Simulation summary

C49 ZrSi2(001) / 7 atomic planes of N-terminated rock-salt TiN(111) / C49 ZrSi2(001) junction, layers named in order from the bottom, domain matching 4:15:4 in surface cells, strain within 3.8%, close-packed rows offset in azimuth by 5° then 5° relative to the preceding layer by r2SCAN (remark: an idealized interface; a lower structure may exist) => bottom ZrSi2 net charge per area (Bader partitioning) 14.0 e/nm², net Bader charge per unit area of the TiN -28.0 e/nm², areal net Bader charge of the upper ZrSi2 14.0 e/nm²